Calculated properties

Task: estimate the HSE06 hybrid DFT result for the (11-20) surface of Cd3HgS2Se2 (R3m) (4.2 Å film).
Answer: calculated electronic band gap 2.61 eV

Task: estimate the HSE06 hybrid DFT result for a neutral Sb-on-Zn antisite in SrZnSb2 (P4/nmm) (32-atom cell, from the pure elements) (remark: doubtful: it includes the strain energy of another functional's geometry).
Answer: E_form 2.47 eV